Simulation summary

Formula & Symmetry & Case & Functional & Remark & Result \\
\hline
hexagonal AlB$_{2}$ & P6/mmm & Li$_{Al}$, 1 in 24 & PBEsol & - & mean density of states in a window of roughly ±0.4 eV centred on E$_{F}$ 0.117 states/eV per atom \\
2H-VSe$_{2}$ & - & two-dimensional (2D) nanosheet, 1 layer & rev-vdW-DF2+SOC & - & maximum local spin moment 1.020 Bohr magnetons; magnitude of the largest atomic orbital magnetic moment 0.006 Bohr magnetons \\
tetragonal AlTa$_{4}$Si & P4/mcc & W$_{Ta}$, 1 in 16 & r2SCAN & - & lattice parameter a 6.231 Å; c 5.083 Å; average distance from the dopant site to its 5 nearest neighbors 2.661 Å; ΔV$_{atom}$/V$_{atom}$ -0.681 % \\
CsCl-type FeSi & - & Ag$_{Fe}$, 12.5% Ag & r²SCAN+rVV10 & doubtful & mean density of states in a window of roughly ±0.4 eV centred on E$_{F}$ 0.475 states/eV per atom \\
LaMn2Rh3 & P6/mmm & - & EV93 & - & mean density of states in a window of roughly ±0.4 eV centred on E$_{F}$ 0.730 states/eV per atom; spin polarization ratio near the Fermi energy 16.42 %; maximum local spin moment 3.440 Bohr magnetons \\
triclinic Sn$_{3}$TiS$_{5}$Se$_{3}$ & P1 & neutral Va$_{Sn}$ (site 1 of 3), 24-atom cell & HSE06+D3(BJ) & doubtful: the average over energy may be far from the value at the Fermi level itself, and can even change the other way & mean density of states in a window of roughly ±0.4 eV centred on E$_{F}$ 0.113 states/eV per atom \\
tetragonal TiCu$_{2}$Rb$_{2}$S$_{4}$ & P4$_{2}$/mcm & Cd$_{Cu}$, 1 in 8 & LDA & doubtful: it includes the strain energy of another functional's geometry & substitution energy E$_{sub}$ 1.31 eV \\
CV2 & P-3m1 & Re substituting for V, 1 in 18 & HSE06 & - & mean density of states in a window of roughly ±0.4 eV centred on E$_{F}$ 0.360 states/eV per atom \\
rhombohedral PtRb$_{4}$As$_{2}$ & R$\bar{3}$m & Te$_{As}$, 1 in 8 & TM & doubtful: it includes the strain energy of another functional's geometry & substitution energy E$_{sub}$ -1.32 eV \\
cubic InSc$_{2}$Mg & Fm$\bar{3}$m & neutral Mg$_{Sc}$, 32-atom cell & r2SCAN & - & mean density of states in a window of roughly ±0.4 eV centred on E$_{F}$ 0.717 states/eV per atom \\
tetragonal AlMnV$_{4}$(1 1 0) slab & P4/mmm & 8.4 Å film & HSE06 & - & WF 4.76 eV \\
tetragonal HfMnAs$_{2}$O$_{8}$ & I$\bar{4}$m2 & - & r2SCAN & not the ground state & computed widest DOS gap near the Fermi level E$_{F}$ 1.946 eV; computed energy separation between the highest filled and lowest empty states 1.946 eV \\